Within LDA, the (100) face of orthorhombic In₂SeS in Pmn2₁, #31 (4.0 Å thick layer) is found to have a valence band maximum below the vacuum level of 5.69 eV.

A hafnium dopant on a vanadium site in cubic vanadium germanide (VGe₃) in Pm-3n, #223 (25% Hf-doped) was studied in PBE, where its mean density of states in a window of roughly ±0.4 eV centred on E_F equals 0.662 states/eV per atom, its spin polarisation in the vicinity of the Fermi level equals -0.42 %, its cell spin magnetic moment equals 5.718 μ_B and its largest single-site spin moment (m_max) equals 1.681 μ_B.

The (110) surface of Pb2SeTe in P4mm (9.5 Å film) was studied in PBEsol, where its conduction band minimum below the vacuum level equals 4.09 eV.

The (11-20) face of rhombohedral potassium scandium oxide (KScO₂) in R-3m, #166 (4.8 Å thick layer) was studied in PBEsol, where its conduction band minimum below the vacuum level equals 1.39 eV.

orthorhombic hafnium titanium nitride (HfTi₄N₅) in Immm, #71 was studied in SevenNet-0 (machine-learned potential), where its lowest optical phonon frequency at Γ (imaginary shown as negative) equals 111.6 1/cm.

Experimentally, VO2 (P21/c) has a work function of 4.81 eV. The (100) face of vanadium dioxide(R) (9.1 Å thick layer) was studied in PW91, where its WF equals 5.72 eV.

Ti2VCN2 in P3m1 was studied in PBE, where its mean density of states in a window of roughly ±0.4 eV centred on E_F equals 0.446 states/eV per atom.

A sulfur dopant on an arsenic site in CuPt-ordered Ga₂PAs (substitution level 1/7) was studied in PBEsol, where its unit-cell parameter a equals 3.922 Å, its c equals 19.26 Å, its average nearest-neighbor distance at the 4-coordinate dopant site equals 2.440 Å and its change in average atomic volume equals 0.187 %.